Calculated properties

Within HSE, MgTiNiCu intermetallic in F-43m (remark: doubtful: it includes the strain energy of another functional's geometry) is found to have a formation energy per atom of -0.13 eV per atom. Within HSE, Zr4CN2 in I4/mmm is found to have a formation energy per atom of -1.39 eV per atom.